Co0.25Al3.75C3 (R-3m), chemically disordered alloy by r2SCAN meta-GGA -> mean nearest-neighbour Al–C distance 2.05 Å, mean nearest-neighbour Co–C distance 2.06 Å
Heusler GaRu2V(111) slab, outermost layer a half layer of Ru, subsurface V and, on the other side, outermost layer a half layer of Ru, subsurface Ga by r2SCAN meta-GGA -> mean surface excess energy per unit area 3.15 J m-2, mean direction-averaged surface stress (tensile positive) 2.2 N/m
Ni3Ge0.25Ga0.75 (Pm-3m), chemically disordered alloy by r2SCAN meta-GGA -> E_mix -0.1 meV atom⁻¹, interaction parameter of mixing Ω_mix -0.003 eV per shared site, net magnetic spin moment μ_spin 0.21 μ_B/atom, crystal density 9.24 g/cm3, excess volume relative to Vegard's law 0.1 %
double perovskite InO6Sr2Ta, Ta on the In site (Ta_In) by HSE06 hybrid DFT (remark: further charges may be stable) -> (2+/+) defect level above the top of the valence band 4.76 eV, (2+/+) defect level below the bottom of the conduction band 1.08 eV, (+/0) defect level above the top of the valence band 5.05 eV, (+/0) defect level below the bottom of the conduction band 0.80 eV, (0/-) defect level above the top of the valence band 5.29 eV, (0/-) defect level below the bottom of the conduction band 0.56 eV